Computed values

compound  space group  functional  result
V₁₀CrMo  C2/m, monoclinic  r2SCAN  average distance between Cr and its 8 nearest neighbours 2.564 Å; average distance between Mo and its 8 nearest neighbours 2.575 Å
Ti₄Ta₄CrMo  P-1, triclinic  r2SCAN  average distance between Cr and its 8 nearest neighbours 2.652 Å